Simulation summary

PBEsol on rescaled r2SCAN geometries run on tantalum carbide [Fm-3m], suspended 0.61 nm diameter [111]-oriented nanowire, 20 atoms/cell, cell formula Ta10C10 (remark: this method missed its lab check on elements' work functions) finished: WF = 3.63 eV